HSE06 on r2SCAN+rVV10 geometries predicts that cubic zinc-blende Al0.75Sc0.25N with 4.17% of the cations substituted by Ca and 4.17% by Si (σ = 0, single SQS configuration, Al32Sc12Si2Ca2N48) (remark: this method missed its lab check) has a calculated band gap (counting any defect levels) of 3.6 eV. HSE06 on r2SCAN+rVV10 geometries predicts that polar o-ZrO2 with 6.25% of the cations replaced by Ga and 1.56% of the O sites left vacant as compensation (ε = +1% (biaxial), (001) film, Zr30Ga2O63 SQS supercell, uniform P reversal, spacer and polar layers trading places) has a calculated band gap (at the transition state) of 5.2 eV. HSE06 on r2SCAN+rVV10 geometries predicts that wurtzite GaN with Zn on 25% of the cation sites and Mo on 8.33% of the cation sites (stress-free, one quasi-random Ga32Zn12Mo4N48 cell, uniform polarization reversal through the layered hexagonal structure) (remark: an electronic state is unsure; a structure has almost no gap, so the k-mesh may be too coarse; a structure wasn't relaxed in its final electronic state) has a calculated band gap (at the transition state) of 0.8 eV. HSE06 on r2SCAN+rVV10 geometries gives an antiparallel bilayer of CdI2-type ZnBr2 on ZrS2 in AbC BaC stacking (sites lettered from the bottom, anions in capitals, strained to a common lattice) (remark: not checked against measurements) a calculated band gap of 2.1 eV. DD-PBE0 on r2SCAN+rVV10 geometries predicts that perovskite-type BaTiO3 in which calcium replaces 4 of the barium atoms and zirconium replaces 4 of the titanium atoms in 8 formula units (SG P1, 1 SQS cell, unstressed) (remark: not checked against measurements) has a calculated band gap of 4.3 eV. r2SCAN+rVV10 predicts that the NbOI2-type NbOCl2 monolayer (-2% strain along the metal-oxygen chains with the halogen-bridged axis fixed, relaxed starting from the polar phase) (remark: not checked against measurements; it has no polar well) has a calculated band gap of 1.1 eV. HSE06 on r2SCAN+rVV10 geometries predicts that wurtzite ZnO doped with 41.7% Ca on the cation sites (σ = 0, single SQS configuration, Zn28Ca20O48) (remark: this method missed its lab check) has a calculated band gap (counting any defect levels) of 3.4 eV. HSE06 on r2SCAN+rVV10 geometries gives polar o-HfO2 with 6.25% of the cations replaced by Gd and 1.56% of the O sites left vacant as compensation ((001)-oriented film at +3% biaxial strain, single Hf30Gd2O63 special quasirandom structure, lowest unconstrained polarization-switching path found for 32 formula units) (remark: 4f levels left out) a calculated band gap (at the transition state) of 5.0 eV. rev-vdW-DF2 with spin-orbit coupling predicts that H-MoSTe (Te/Mo/S, bottom to top) atop monolayer MoSe2, AbA BcB stacking (atomic planes listed from the bottom, A/B/C for anions, layers strained to share one in-plane unit cell) (remark: not checked against measurements) has a calculated band gap of 0.7 eV. HSE06 on r2SCAN+rVV10 geometries predicts that rs-GaN with 16.7 cation% Be and 16.7 cation% Ti (σ = 0, single SQS configuration, Ga32Be8Ti8N48) (remark: this method missed its lab check) has a calculated band gap (counting any defect levels) of 2.7 eV. r2SCAN+rVV10 predicts that GaS multilayer (N = 4) with stacking sequence (AbbA)(BaaB)(AccA)(CaaC) (stacking written from the bottom layer up, anion sites capitalized) (remark: not checked against measurements) has a calculated band gap of 2.1 eV. HSE06 on r2SCAN+rVV10 geometries predicts that rs-GaN with 8.33 cation% Li and 16.7 cation% Ti (σ = 0, single SQS configuration, Ga36Ti8Li4N48) (remark: this method missed its lab check) has a calculated band gap (counting any defect levels) of 2.4 eV.